Relaxed structures from a DFT study of these cases, among others:
- MoO2Cl2 adsorbed on a full inhibitor layer of butanethiol (bound by BuSH → C4H9S* + ½ H2; 6.1 per nm²) on bare W(110)
- the reaction [C4H9S]* + MoO2Cl2 → Cl* + [C4H9S]MoO2Cl* at a full inhibitor layer of butanethiol (bound by BuSH → C4H9S* + ½ H2; 6.1 per nm²) on bare W(110)
- the reaction MoO2Cl2 → MoO2Cl* + Cl* at a full inhibitor layer of butanethiol (bound by BuSH → C4H9S* + ½ H2; 6.1 per nm²) on bare W(110)
- the reaction MoO2Cl2 → MoOCl2* + O* at a full inhibitor layer of butanethiol (bound by BuSH → C4H9S* + ½ H2; 6.1 per nm²) on bare W(110)
- MoO2Cl2 adsorbed on a full inhibitor layer of butanethiol (bound by BuSH → C4H9S* + ½ H2; 6.1 per nm²), less one molecule per cell, on bare W(110)
- the reaction MoO2Cl2 → MoOCl2* + O* at a full inhibitor layer of butanethiol (bound by BuSH → C4H9S* + ½ H2; 6.1 per nm²), less one molecule per cell, on bare W(110)
- the reaction MoO2Cl2 → MoO2Cl2* (between the inhibitors) at a full inhibitor layer of butanethiol (bound by BuSH → C4H9S* + ½ H2; 6.1 per nm²), less one molecule per cell, on bare W(110)
- the reaction MoO2Cl2 → MoO2Cl* + Cl* at a full inhibitor layer of butanethiol (bound by BuSH → C4H9S* + ½ H2; 6.1 per nm²), less one molecule per cell, on bare W(110)

They can include metastable forms and reference structures, such as a clean host or a free molecule. Learned potentials proposed many of the starting structures, and made any amorphous part.

A slab (C36Cl2H81MoO2S9W84), relaxed in r2SCAN+rVV10 with the first 42 atoms held:
215
Lattice="12.9382 0 0 -5.9863 11.47 0 0 0 32.5" pbc="T T F"
W 3.862 0.273 6
W 11.586 0.819 6
W 6.373 1.365 6
W 1.159 1.912 6
W 8.883 2.458 6
W 3.669 3.004 6
W -1.545 3.55 6
W 6.179 4.096 6
W 0.965 4.643 6
W 8.69 5.189 6
W 3.476 5.735 6
W -1.738 6.281 6
W 5.986 6.827 6
W 0.772 7.374 6
W 8.497 7.92 6
W 3.283 8.466 6
W -1.931 9.012 6
W 5.793 9.558 6
W 0.579 10.104 6
W -4.635 10.651 6
W 3.09 11.197 6
W 0 0 8.235
W 7.724 0.546 8.235
W 2.51 1.092 8.235
W 10.235 1.639 8.235
W 5.021 2.185 8.235
W -0.193 2.731 8.235
W 7.531 3.277 8.235
W 2.317 3.823 8.235
W 10.042 4.37 8.235
W 4.828 4.916 8.235
W -0.386 5.462 8.235
W 7.338 6.008 8.235
W 2.124 6.554 8.235
W -3.09 7.101 8.235
W 4.635 7.647 8.235
W -0.579 8.193 8.235
W 7.145 8.739 8.235
W 1.931 9.285 8.235
W -3.283 9.832 8.235
W 4.441 10.378 8.235
W -0.772 10.924 8.235
W 3.857 0.274 10.447
W 8.878 2.467 10.448
W 3.683 2.996 10.443
W -4.624 10.652 10.446
W 11.588 0.82 10.485
W 6.383 1.353 10.451
W 1.163 1.913 10.497
W -1.544 3.557 10.501
W 6.17 4.102 10.456
W 0.97 4.638 10.492
W 8.691 5.186 10.457
W 3.47 5.739 10.506
W -1.75 6.288 10.453
W 5.988 6.831 10.477
W 0.752 7.36 10.484
W 8.489 7.92 10.454
W 3.275 8.448 10.472
W -1.925 9.01 10.452
W 5.792 9.562 10.496
W 0.578 10.097 10.465
W 3.103 11.205 10.491
W 7.713 0.55 12.618
W 2.519 1.097 12.623
W 5.021 2.164 12.633
W -0.202 2.711 12.62
W 7.523 3.265 12.627
W 10.037 4.369 12.628
W 4.853 4.898 12.622
W -3.1 7.097 12.623
W -0.593 8.204 12.636
W 7.161 8.744 12.612
W -3.278 9.822 12.631
W 4.392 10.29 12.633
W -0.79 10.924 12.64
W 2.356 3.778 12.745
W 7.338 5.995 12.657
W 2.115 6.604 12.675
W 1.888 9.288 12.664
W 10.197 1.639 12.768
W -0.435 5.481 12.779
W 4.638 7.611 12.805
W -5.959 11.435 12.763
S 11.244 0.234 14.432
S 0.677 4.122 14.447
S 9.05 3.066 14.516
S 4.235 3.431 14.54
S -1.566 6.887 14.519
S 6.579 7.363 14.528
S 0.791 10.629 14.478
S -4.144 11.1 14.515
S 3.325 6.807 14.752
H 6.887 1.221 15.731
H 2.479 8.903 15.681
H 3.675 0.567 15.759
H 6.205 4.026 15.766
H 9.04 5.097 15.803
H 8.447 8.122 15.84
H -1.435 8.899 15.831
C 7.254 0.214 15.953
H 8.348 0.231 15.961
C 2.606 0.504 15.987
H 2.197 1.518 15.988
C 5.145 4.135 16.014
C 9.507 4.126 15.994
H 10.593 4.253 15.958
H 4.891 5.197 16.04
C -1.039 7.894 16.009
H 0.053 7.941 15.973
C 3.206 8.159 16.012
C 7.368 8.15 16.022
H 4.193 8.633 16.008
H 7.046 9.195 16.016
C 11.64 0.824 16.148
H -0.214 0.94 16.14
H 11.185 1.814 16.195
C 1.056 4.672 16.189
H 2.146 4.725 16.217
H 0.663 5.688 16.23
H 0.874 2.781 17.203
H 7.944 3.351 17.241
H -0.596 3.737 17.208
H 7.297 6.382 17.239
H -3.218 10.224 17.222
H 5.639 10.409 17.189
H -0.408 11.132 17.177
C 0.687 11.112 17.231
H 4.104 11.253 17.222
H 5.097 2.382 17.258
H 3.648 3.359 17.348
C 4.742 3.419 17.286
C 9.031 3.483 17.281
C 0.495 3.805 17.292
H -2.656 7.222 17.251
C -1.562 7.277 17.292
H 5.856 7.371 17.331
C 6.951 7.422 17.284
H 0.965 10.055 17.318
C -3.673 11.222 17.27
C 5.187 11.403 17.277
H 9.448 2.472 17.369
H -1.212 6.241 17.375
H 1.82 7.305 17.428
C 2.883 7.568 17.374
H -4.753 11.051 17.36
H 3.427 6.623 17.502
H 3.891 0.651 18.428
H 6.836 1.443 18.4
H 8.956 5.293 18.447
H 2.743 9.461 18.401
C 7.148 0.396 18.471
H 8.245 0.417 18.478
C 2.81 0.496 18.507
H 2.37 1.5 18.523
C 5.27 4.123 18.534
H 6.357 4.239 18.456
C 9.412 4.298 18.514
H 10.494 4.47 18.51
C -1.126 8.061 18.528
H -0.033 8.141 18.534
C 7.478 8.096 18.548
H 8.572 8.137 18.51
C 3.243 8.495 18.528
H 4.317 8.709 18.482
H -1.497 9.089 18.452
C 11.553 0.57 18.614
H -0.299 0.71 18.643
H 4.868 5.143 18.564
H 7.146 9.14 18.56
H 11.129 1.58 18.653
C 0.87 4.377 18.661
H 1.962 4.427 18.746
H 0.524 5.416 18.723
H -0.791 3.497 19.745
H 5.321 2.377 19.827
H 0.704 2.563 19.847
C 4.909 3.39 19.818
C 0.297 3.577 19.822
C 9.006 3.625 19.819
H 7.358 6.358 19.85
C -1.597 7.429 19.831
C 7.02 7.398 19.822
H -3.046 10.252 19.837
C -3.503 11.245 19.808
H -0.439 11.231 19.796
C 0.653 11.253 19.769
C 5.117 11.251 19.836
H 9.479 2.644 19.919
H 3.827 3.301 19.934
H 7.926 3.473 19.87
H -2.687 7.348 19.863
H 5.929 7.385 19.895
C 2.891 7.891 19.877
H 1.005 10.224 19.882
H 5.562 10.253 19.855
H -4.582 11.11 19.923
H 4.032 11.126 19.852
H -1.188 6.423 19.955
H 3.388 6.927 20.013
H 1.817 7.71 19.972
H 6.98 0.35 20.637
H 2.841 0.337 20.672
H 5.288 3.913 20.697
H 9.3 4.225 20.683
H 7.405 7.896 20.713
H -1.279 8.015 20.695
H 3.194 8.532 20.707
H 11.395 0.292 20.755
H 0.533 4.053 20.772
O 1.457 5.976 22.055
O 2.683 3.495 22.319
Cl 4.677 6.066 22.649
Mo 2.628 5.085 22.898
Cl 2.184 5.103 25.123

A slab (C36Cl2H81MoO2S9W84), relaxed in r2SCAN+rVV10 with the first 42 atoms held:
215
Lattice="12.9382 0 0 -5.9863 11.47 0 0 0 32.5" pbc="T T F"
W 3.862 0.273 6
W 11.586 0.819 6
W 6.373 1.365 6
W 1.159 1.912 6
W 8.883 2.458 6
W 3.669 3.004 6
W -1.545 3.55 6
W 6.179 4.096 6
W 0.965 4.643 6
W 8.69 5.189 6
W 3.476 5.735 6
W -1.738 6.281 6
W 5.986 6.827 6
W 0.772 7.374 6
W 8.497 7.92 6
W 3.283 8.466 6
W -1.931 9.012 6
W 5.793 9.558 6
W 0.579 10.104 6
W -4.635 10.651 6
W 3.09 11.197 6
W 0 0 8.235
W 7.724 0.546 8.235
W 2.51 1.092 8.235
W 10.235 1.639 8.235
W 5.021 2.185 8.235
W -0.193 2.731 8.235
W 7.531 3.277 8.235
W 2.317 3.823 8.235
W 10.042 4.37 8.235
W 4.828 4.916 8.235
W -0.386 5.462 8.235
W 7.338 6.008 8.235
W 2.124 6.554 8.235
W -3.09 7.101 8.235
W 4.635 7.647 8.235
W -0.579 8.193 8.235
W 7.145 8.739 8.235
W 1.931 9.285 8.235
W -3.283 9.832 8.235
W 4.441 10.378 8.235
W -0.772 10.924 8.235
W 3.859 0.274 10.448
W 6.379 1.353 10.446
W 8.873 2.467 10.442
W -4.623 10.648 10.449
W 11.584 0.826 10.489
W 1.16 1.891 10.479
W 3.665 2.999 10.464
W -1.535 3.551 10.504
W 6.162 4.1 10.454
W 0.962 4.629 10.478
W 8.694 5.183 10.46
W 3.471 5.755 10.49
W -1.739 6.282 10.481
W 5.987 6.834 10.478
W 0.758 7.361 10.476
W 8.492 7.915 10.457
W 3.277 8.455 10.473
W -1.928 9.006 10.451
W 5.792 9.564 10.495
W 0.583 10.099 10.463
W 3.102 11.205 10.487
W 7.718 0.553 12.618
W 2.52 1.091 12.641
W 5.02 2.165 12.642
W 7.52 3.257 12.631
W 2.342 3.796 12.645
W 10.014 4.373 12.627
W 4.849 4.892 12.62
W -0.579 8.211 12.618
W 7.156 8.743 12.615
W -3.278 9.823 12.624
W 4.397 10.299 12.639
W -0.788 10.926 12.641
W 10.192 1.645 12.728
W -0.141 2.749 12.676
W 7.327 5.993 12.653
W 2.091 6.558 12.665
W -3.095 7.092 12.651
W 1.894 9.296 12.664
W -0.402 5.451 12.806
W 4.63 7.621 12.804
W -5.953 11.445 12.754
S 11.236 0.267 14.416
S 9.007 3.144 14.545
S 4.122 3.425 14.505
S -1.513 7.014 14.515
S 6.56 7.355 14.514
S 0.793 10.66 14.48
S -4.179 11.086 14.509
S 3.299 6.795 14.737
S -0.512 3.892 14.761
H 6.823 1.256 15.722
H 1.737 4.043 15.721
H 2.405 8.874 15.672
H 3.567 0.592 15.822
H 6.076 3.988 15.77
H 8.522 5.121 15.816
H 8.407 8.002 15.896
H -1.56 8.999 15.87
C 7.208 0.26 15.96
H 8.301 0.303 15.987
C 2.495 0.496 16.014
H 2.051 1.496 16.012
C 5.014 4.087 16.014
C 9.194 4.283 16.022
C 0.741 4.354 16.046
H 10.227 4.636 15.999
C -1.089 8.024 16.023
C 3.123 8.126 16.014
C 7.326 8.11 16.033
H -0.004 8.154 15.996
H 7.08 9.174 16.006
H 4.754 5.146 16.062
H 0.731 5.447 16.074
H 4.105 8.605 16.064
C 11.584 0.801 16.158
H -0.272 0.933 16.173
H 11.121 1.788 16.221
H 7.025 6.349 17.224
H -2.642 7.181 17.248
H -3.347 10.19 17.216
H 5.605 10.368 17.177
H -0.462 11.168 17.171
C 0.634 11.153 17.233
H 4.048 11.175 17.185
H 4.997 2.329 17.261
H 3.519 3.268 17.32
H 7.817 3.252 17.311
C 4.611 3.355 17.278
C 8.871 3.55 17.307
H -1.115 6.327 17.339
H 1.678 7.22 17.327
C -1.556 7.33 17.288
C 6.809 7.423 17.28
C 2.741 7.489 17.34
H 5.716 7.505 17.318
H 0.915 10.098 17.317
C -3.799 11.188 17.279
C 5.126 11.35 17.261
H 9.445 2.616 17.356
H 0.567 2.689 17.407
C 0.334 3.76 17.387
H -4.88 11.022 17.358
H -0.757 3.825 17.497
H 3.28 6.54 17.455
H 6.757 1.476 18.418
C 2.679 0.435 18.534
C 7.083 0.432 18.48
H 8.179 0.467 18.491
H 3.764 0.574 18.468
C 5.102 4.088 18.526
H 6.189 4.212 18.47
H 2.074 4.428 18.482
C 9.186 4.392 18.542
H 10.247 4.666 18.524
H 4.691 5.105 18.521
H 8.635 5.338 18.486
H 8.499 7.906 18.52
C -1.182 8.117 18.541
H -0.098 8.283 18.547
C 3.041 8.367 18.548
H -1.633 9.115 18.49
H 2.525 9.329 18.451
C 11.449 0.514 18.614
H 2.254 1.445 18.557
C 0.983 4.447 18.584
H 0.707 5.507 18.579
C 7.408 8.006 18.555
H 4.11 8.61 18.552
H 7.211 9.083 18.588
H 12.53 0.692 18.663
H 10.988 1.508 18.661
C 4.726 3.392 19.826
C 8.859 3.678 19.847
H 7.039 6.268 19.81
C 6.86 7.347 19.812
C -1.599 7.421 19.829
H -3.241 10.158 19.827
H 5.504 10.175 19.819
H 3.943 10.99 19.815
C -3.662 11.167 19.818
H -0.501 11.24 19.799
C 5.022 11.157 19.811
C 0.592 11.276 19.774
H 5.161 2.391 19.883
H 9.421 2.744 19.937
H 3.641 3.281 19.913
H 7.797 3.425 19.907
C 0.568 3.815 19.906
H -1.124 6.44 19.916
H -2.681 7.265 19.865
H 1.589 7.482 19.901
H 5.778 7.492 19.891
C 2.66 7.702 19.864
H 0.957 10.252 19.887
H -4.744 11.067 19.934
H 0.876 2.767 19.96
H -0.519 3.84 20.025
H 3.192 6.754 19.99
H 6.914 0.37 20.646
H 2.702 0.223 20.697
H 11.267 0.181 20.748
H 5.072 3.957 20.693
H 9.102 4.298 20.712
H 7.314 7.76 20.713
H -1.318 8.005 20.706
H 2.902 8.337 20.718
H 1.01 4.336 20.757
O 3.881 9.758 22.433
Cl 7.125 9.83 22.758
Cl 5.099 6.771 22.903
Mo 5.083 9.005 23.359
O 4.812 9.265 25

A slab (C36Cl2H81MoO2S9W84, net moment 0.4 μB), relaxed in r2SCAN+rVV10 with the first 42 atoms held:
215
Lattice="12.9382 0 0 -5.9863 11.47 0 0 0 32.5" pbc="T T F"
W 3.862 0.273 6
W 11.586 0.819 6
W 6.373 1.365 6
W 1.159 1.912 6
W 8.883 2.458 6
W 3.669 3.004 6
W -1.545 3.55 6
W 6.179 4.096 6
W 0.965 4.643 6
W 8.69 5.189 6
W 3.476 5.735 6
W -1.738 6.281 6
W 5.986 6.827 6
W 0.772 7.374 6
W 8.497 7.92 6
W 3.283 8.466 6
W -1.931 9.012 6
W 5.793 9.558 6
W 0.579 10.104 6
W -4.635 10.651 6
W 3.09 11.197 6
W 0 0 8.235
W 7.724 0.546 8.235
W 2.51 1.092 8.235
W 10.235 1.639 8.235
W 5.021 2.185 8.235
W -0.193 2.731 8.235
W 7.531 3.277 8.235
W 2.317 3.823 8.235
W 10.042 4.37 8.235
W 4.828 4.916 8.235
W -0.386 5.462 8.235
W 7.338 6.008 8.235
W 2.124 6.554 8.235
W -3.09 7.101 8.235
W 4.635 7.647 8.235
W -0.579 8.193 8.235
W 7.145 8.739 8.235
W 1.931 9.285 8.235
W -3.283 9.832 8.235
W 4.441 10.378 8.235
W -0.772 10.924 8.235
W 3.857 0.274 10.447
W 8.878 2.467 10.449
W 3.684 2.996 10.443
W -4.624 10.652 10.446
W 11.588 0.819 10.485
W 6.383 1.352 10.451
W 1.163 1.913 10.497
W -1.544 3.557 10.501
W 6.17 4.102 10.456
W 0.97 4.638 10.492
W 8.691 5.185 10.457
W 3.47 5.738 10.506
W -1.75 6.288 10.452
W 5.988 6.831 10.477
W 0.752 7.361 10.484
W 8.488 7.92 10.454
W 3.275 8.448 10.472
W -1.925 9.01 10.452
W 5.792 9.562 10.497
W 0.578 10.097 10.465
W 3.104 11.205 10.491
W 7.713 0.55 12.618
W 2.52 1.097 12.623
W 5.021 2.164 12.633
W -0.201 2.711 12.621
W 7.522 3.266 12.627
W 10.037 4.368 12.627
W 4.853 4.898 12.622
W -3.099 7.097 12.623
W -0.594 8.204 12.636
W 7.161 8.744 12.612
W -3.277 9.822 12.63
W 4.392 10.291 12.634
W -0.789 10.924 12.64
W 2.356 3.777 12.746
W 7.338 5.995 12.657
W 2.115 6.604 12.675
W 1.888 9.288 12.665
W 10.197 1.64 12.769
W -0.435 5.481 12.781
W 4.638 7.612 12.805
W -5.958 11.434 12.763
S 11.247 0.238 14.431
S 0.678 4.124 14.449
S 9.051 3.067 14.515
S 4.234 3.432 14.538
S -1.566 6.887 14.518
S 6.58 7.363 14.528
S 0.791 10.629 14.478
S -4.143 11.1 14.514
S 3.325 6.809 14.752
H 6.888 1.219 15.733
H 2.479 8.904 15.681
H 3.672 0.568 15.76
H 6.203 4.029 15.766
H 9.041 5.095 15.805
H 8.448 8.12 15.841
H -1.436 8.895 15.833
C 7.254 0.212 15.955
H 8.348 0.228 15.964
C 2.604 0.503 15.988
H 2.193 1.517 15.989
C 5.142 4.135 16.014
C 9.507 4.123 15.995
H 10.593 4.249 15.961
H 4.886 5.196 16.042
C -1.04 7.891 16.011
H 0.052 7.938 15.974
C 7.369 8.149 16.023
C 3.208 8.161 16.011
H 4.194 8.635 16.007
H 7.048 9.194 16.017
C 11.642 0.826 16.149
H -0.211 0.943 16.14
H 11.187 1.817 16.196
C 1.058 4.673 16.192
H 2.147 4.724 16.219
H 0.666 5.689 16.232
H 0.875 2.781 17.206
H 7.942 3.347 17.24
H -0.595 3.739 17.211
H 7.295 6.38 17.24
H -3.218 10.223 17.222
H 5.642 10.41 17.189
H -0.411 11.132 17.177
C 0.685 11.109 17.231
H 4.106 11.254 17.223
H 5.098 2.38 17.256
H 3.648 3.355 17.348
C 4.741 3.416 17.286
C 9.03 3.478 17.281
C 0.496 3.805 17.294
H -2.657 7.216 17.252
C -1.563 7.272 17.293
H 5.855 7.37 17.332
C 6.95 7.421 17.285
H 0.961 10.052 17.318
C -3.675 11.219 17.27
C 5.189 11.404 17.277
H 9.446 2.468 17.369
H -1.213 6.236 17.375
H 1.822 7.306 17.429
C 2.885 7.57 17.374
H -4.754 11.048 17.361
H 3.43 6.626 17.504
H 3.888 0.651 18.428
H 6.836 1.44 18.402
H 8.953 5.287 18.448
H 2.744 9.464 18.398
C 7.147 0.392 18.472
H 8.244 0.411 18.479
C 2.807 0.494 18.508
H 2.367 1.497 18.524
C 5.269 4.119 18.534
H 6.355 4.237 18.455
C 9.41 4.293 18.515
H 10.492 4.466 18.512
C -1.127 8.054 18.53
H -0.034 8.134 18.536
C 7.478 8.094 18.548
H 8.573 8.134 18.511
C 3.245 8.499 18.527
H 4.319 8.714 18.48
H -1.498 9.083 18.454
C 11.555 0.571 18.614
H -0.297 0.711 18.643
H 4.866 5.139 18.566
H 7.147 9.139 18.56
H 11.132 1.581 18.654
C 0.871 4.377 18.664
H 0.526 5.416 18.726
H 1.963 4.426 18.75
H -0.793 3.498 19.745
H 5.323 2.372 19.824
H 0.702 2.563 19.849
C 4.91 3.384 19.817
C 0.295 3.577 19.823
C 9.004 3.62 19.82
C -1.598 7.422 19.833
C 7.019 7.396 19.822
H -3.046 10.25 19.838
C -3.504 11.242 19.808
H -0.442 11.229 19.796
C 0.651 11.249 19.769
C 5.121 11.252 19.836
H 9.476 2.639 19.92
H 3.827 3.293 19.934
H 7.923 3.468 19.871
H 7.356 6.357 19.851
H -2.688 7.342 19.864
H 5.929 7.385 19.896
C 2.893 7.896 19.877
H 1 10.22 19.883
H 5.565 10.254 19.855
H -4.583 11.106 19.924
H 4.035 11.126 19.853
H -1.188 6.416 19.956
H 3.392 6.933 20.014
H 1.82 7.714 19.972
H 6.978 0.345 20.638
H 2.839 0.336 20.672
H 5.287 3.906 20.697
H 9.297 4.219 20.683
H 7.405 7.895 20.714
H -1.279 8.008 20.696
H 3.196 8.538 20.707
H 11.399 0.292 20.755
H 0.532 4.052 20.774
O 1.453 5.978 22.026
O 2.683 3.482 22.295
Cl 4.678 6.059 22.628
Mo 2.622 5.077 22.867
Cl 2.196 5.108 25.1

A slab (C36Cl2H81MoO2S9W84), relaxed in r2SCAN+rVV10 with the first 42 atoms held:
215
Lattice="12.9382 0 0 -5.9863 11.47 0 0 0 32.5" pbc="T T F"
W 3.862 0.273 6
W 11.586 0.819 6
W 6.373 1.365 6
W 1.159 1.912 6
W 8.883 2.458 6
W 3.669 3.004 6
W -1.545 3.55 6
W 6.179 4.096 6
W 0.965 4.643 6
W 8.69 5.189 6
W 3.476 5.735 6
W -1.738 6.281 6
W 5.986 6.827 6
W 0.772 7.374 6
W 8.497 7.92 6
W 3.283 8.466 6
W -1.931 9.012 6
W 5.793 9.558 6
W 0.579 10.104 6
W -4.635 10.651 6
W 3.09 11.197 6
W 0 0 8.235
W 7.724 0.546 8.235
W 2.51 1.092 8.235
W 10.235 1.639 8.235
W 5.021 2.185 8.235
W -0.193 2.731 8.235
W 7.531 3.277 8.235
W 2.317 3.823 8.235
W 10.042 4.37 8.235
W 4.828 4.916 8.235
W -0.386 5.462 8.235
W 7.338 6.008 8.235
W 2.124 6.554 8.235
W -3.09 7.101 8.235
W 4.635 7.647 8.235
W -0.579 8.193 8.235
W 7.145 8.739 8.235
W 1.931 9.285 8.235
W -3.283 9.832 8.235
W 4.441 10.378 8.235
W -0.772 10.924 8.235
W 3.864 0.27 10.447
W 6.379 1.361 10.447
W 3.706 2.991 10.433
W -1.756 6.284 10.446
W 5.79 9.586 10.444
W 11.571 0.831 10.532
W 1.146 1.901 10.483
W 8.861 2.445 10.492
W -1.539 3.563 10.489
W 6.178 4.088 10.453
W 0.969 4.644 10.467
W 8.69 5.2 10.487
W 3.476 5.724 10.488
W 5.989 6.813 10.456
W 0.762 7.355 10.486
W 8.496 7.924 10.453
W 3.275 8.464 10.464
W -1.933 9 10.472
W 0.58 10.114 10.471
W -4.637 10.643 10.453
W 3.082 11.194 10.53
W 2.549 1.099 12.604
W 5.039 2.183 12.623
W 2.364 3.714 12.571
W 7.297 5.954 12.627
W 4.673 7.664 12.564
W -0.609 8.233 12.627
W 7.146 8.746 12.598
W -3.264 9.862 12.626
W 10.225 1.642 12.716
W -0.155 2.839 12.708
W 7.538 3.275 12.672
W 10.016 4.381 12.661
W -0.522 5.527 12.718
W 2.135 6.465 12.688
W 1.908 9.165 12.677
W -0.781 10.91 12.657
W 7.661 0.53 12.782
W 4.834 4.899 12.764
W -3.132 7.126 12.771
W 4.513 10.221 12.768
W -5.928 11.448 12.752
O 9.162 0.678 14.188
S 1.002 4.569 14.334
S 11.943 1.447 14.394
S 7.978 7.497 14.442
S 3.913 6.493 14.48
S -4.175 11.107 14.518
S -1.457 6.952 14.59
S 4.43 3.336 14.671
S 8.997 3.472 14.702
O 1.967 8.846 14.696
S 0.29 11.224 14.841
Mo 2.576 10.516 15.024
Cl 4.934 10.044 15.192
H 2.027 1.728 15.74
H 6.022 4.845 15.672
H 3.485 0.752 15.801
H 0.09 8.385 15.822
C 2.405 0.719 15.922
H 5.175 7.903 15.938
H -1.582 8.964 15.913
H 5.194 1.524 16.036
H 6.473 3.191 15.999
C 5.634 3.881 15.994
H 9.831 5.279 16.022
C -0.942 8.086 16.022
H -3.821 8.908 15.956
H -1.252 2.951 16.138
C 8.957 4.636 16.146
H 2.474 4.959 16.093
C 1.397 5.117 16.088
H 8.054 5.246 16.097
H 1.198 6.189 16.059
C 8.618 7.953 16.133
C -0.879 1.926 16.158
C 4.566 7.036 16.157
C 5.963 0.812 16.312
H 0.19 1.94 16.342
H -3.573 7.194 16.333
H 6.904 1.343 16.47
H 5.222 6.229 16.462
H 2.784 8.027 16.878
H 10.263 1.1 16.989
H 11.631 0.029 17.076
H 6.895 8.842 17.084
C 11.337 1.074 17.17
H 0.957 3.35 17.203
H -0.35 4.52 17.213
H 4.053 4.628 17.228
C 3.543 7.327 17.233
C 1.991 0.124 17.253
C 4.887 3.927 17.314
C 0.739 4.414 17.252
H 7.042 7.108 17.323
C 7.615 8.037 17.262
H -5.07 11.377 17.259
H 9.915 3.175 17.382
C 9.048 3.834 17.433
H -0.408 6.549 17.413
H -2.101 6.945 17.439
C -1.104 7.383 17.357
H -3.494 10.627 17.357
C 5.61 -0.001 17.543
H 4.423 2.952 17.502
H 8.183 3.168 17.516
H 3.028 6.411 17.515
H 0.172 10.533 17.515
Cl 2.635 10.652 17.454
H -1.438 11.213 17.536
H 4.666 8.862 18.227
H 6.234 5.276 18.305
H 3.411 1.252 18.413
H 1.82 1.955 18.376
C 2.349 1 18.45
C 5.743 4.319 18.51
C 4.227 7.891 18.476
C -0.873 8.31 18.546
H 0.137 8.726 18.483
H -4.051 9.211 18.542
H -1.558 9.159 18.471
C 11.656 1.544 18.585
H 6.543 3.587 18.629
C 1.264 4.935 18.593
H 10.098 5.278 18.623
H 8.358 5.467 18.65
H 1.183 6.025 18.627
C 8.351 8.263 18.586
H 7.016 1.09 18.725
H -0.203 1.486 18.739
H 11.402 2.602 18.696
H 2.331 4.71 18.662
C 9.156 4.719 18.672
H -3.821 7.492 18.697
C 5.984 0.738 18.829
H 5.054 7.233 18.758
H 5.363 1.63 18.948
H 2.439 8.694 19.39
H 5.203 11.13 19.549
H 9.861 0.805 19.557
C 10.945 0.721 19.651
C 3.278 8.048 19.656
H 6.66 9.002 19.737
H 0.983 0.04 19.848
C 2.035 0.33 19.782
H 0.692 3.252 19.848
C 0.549 4.333 19.795
C 4.952 4.42 19.807
H -0.527 4.521 19.754
H 4.214 5.224 19.759
C 7.452 8.254 19.814
H 6.973 7.281 19.949
C -1.057 7.631 19.896
H -3.357 10.892 19.91
H 4.415 3.49 20.015
C 9.091 3.956 19.989
H 2.876 7.082 19.975
H -2.046 7.174 19.986
H 0.595 10.505 20.017
H 9.921 3.256 20.09
H 8.168 3.376 20.067
H -0.316 6.846 20.054
C -0.104 11.342 20.076
H -1.108 10.932 20.2
H 3.785 8.495 20.515
H 2.257 0.991 20.623
H 11.231 1.042 20.655
H 5.606 4.624 20.658
H 0.927 4.763 20.726
H -0.949 8.351 20.71
H 8.029 8.468 20.717
H 9.128 4.639 20.841
H 6.12 0.446 20.974
